## heavily gallium-doped ZnSe (F-43m, 1.4×10²¹ dopant atoms/cm³ on 6.25% of the zinc sites), neutral dopants in a periodic supercell, undoped r2SCAN lattice parameters, without SOC
TASK on r2SCAN geometries results
remark: not checked against measurements; its carriers are neither clearly free nor bound
mean energy of the minority-spin Ga s level in the conduction band (above the valence band edge): 3.23 eV
bottom of the minority-spin Ga s level in the conduction band (above the valence band edge): 3.06 eV
top of the minority-spin Ga s level in the conduction band (above the valence band edge): 3.31 eV
filling of the minority-spin Ga s level in the conduction band: 0.0 %
share on Ga of the minority-spin Ga s level in the conduction band: 39 %

## ZnTe (F-43m) with Ga replacing 3.12% of the Zn atoms (5.6×10²⁰ cm⁻³), periodic dopant array, charge state q = 0, cell fixed to the undoped r2SCAN+rVV10 lattice, no SOC
LAK on r2SCAN geometries results
remark: not checked against measurements
mean energy of the minority-spin Ga s level in the conduction band (above the valence band edge): 2.20 eV
bottom of the minority-spin Ga s level in the conduction band (above the valence band edge): 1.83 eV
top of the minority-spin Ga s level in the conduction band (above the valence band edge): 2.31 eV
filling of the minority-spin Ga s level in the conduction band: 0.0 %
share on Ga of the minority-spin Ga s level in the conduction band: 31 %